DFT results

Within B3LYP-D4/C-PCM with no outer waters, the [TaO(C₆H₄NO₂)(OH)₂(H₂O)] species in an aqueous medium (distorted octahedral, singlet, ligand bound by 1 carboxyl O and 1 ring N; ligand, in any protonation state: picolinate) is found to have a d(Ta–O_carboxyl) of 2.089 Å, a Ta–N(ring) bond length of 2.311 Å, a length of the terminal Ta–oxo bond of 1.765 Å, a min. bond length (Ta-OH) of 1.946 Å, a maximum Ta–O bond length to a hydroxide ligand of 1.952 Å and a Ta–O distance to the aqua ligand of 2.409 Å.